First-principles data

| crystal | symmetry | method | remark | energy of formation [eV/atom] |
|---|---|---|---|---|
| trigonal Al6NP5 | P3m1, no. 156 | PET-MAD-S 1.6 (machine-learned potential) | - | -0.70 |
| Ti2GeC | R3m | vdW-DF2 | - | -0.69 |
| trigonal LaBaNaI6 | P3, no. 143 | WC | - | -1.77 |
| tetragonal CuSrBa | I4mm, no. 107 | r2SCAN+rVV10 | - | 0.06 |
| tetragonal GaPtLaAl2 | I4mm, no. 107 | mBEEF | doubtful: it includes the strain energy of another functional's geometry | -1.02 |
| monoclinic La2Ge2S3OCl2 | Pm, no. 6 | MACE-MPA-0 (machine-learned potential) | - | -1.70 |
| tetragonal SnIn2ZnN4 | I-42m, no. 121 | GGA-PBEsol | - | -0.01 |
| orthorhombic ordered W0.5Mo0.5Rh | Pmm2, no. 25 | LDA | doubtful: it includes the strain energy of another functional's geometry | -0.20 |
| MgZn2CdTe4 | Pm | PET-OMat-S (machine-learned potential) | - | -0.56 |
| tetragonal AuCoBa2N | P4/mmm, no. 123 | GGA-PBEsol | - | -0.58 |
| rhombohedral CsClF6 | R-3, no. 148 | PET-MAD-S 1.6 (machine-learned potential) | - | -1.31 |
| ZrSc2Pt3Pd3In3 | Imm2 | GGA-PBEsol | - | -0.88 |
| CaCoF6 | R-3m | WC | doubtful: it includes the strain energy of another functional's geometry | -2.41 |
| NaAsTi2O6 | C2/m | GGA-PBEsol | - | -2.34 |
| monoclinic ordered CdS0.8Se0.2 | Cm, no. 8 | WC | doubtful: it includes the strain energy of another functional's geometry | -0.62 |
| cubic Sc6Mg2N | Fm-3m, no. 225 | MS1 | - | -0.43 |
| tetragonal ThCs2Br5I | I4mm, no. 107 | optB88-vdW | doubtful: it includes the strain energy of another functional's geometry | -2.13 |
| K2NiF4-type ZnK2F4 | - | PET-MAD-S 1.6 (machine-learned potential) | - | -2.90 |
| tetragonal SrCaLa4C2Sn2 | I4/mmm, no. 139 | vdW-DF-C09 | doubtful: it includes the strain energy of another functional's geometry | -0.48 |
| trigonal WAlYO6 | P312, no. 149 | mBEEF | - | -3.09 |
| monoclinic Sb2SSeTe | P2_1/m, no. 11 | vdW-DF2 | - | -0.24 |
| monoclinic YSr2SbO6 | C2/m, no. 12 | r²SCAN | - | -2.94 |
| Sn2Si3 | R-3m | r²SCAN | - | 0.15 |
| monoclinic Ag2P2O7 | C2/m, no. 12 | N12 | - | -1.45 |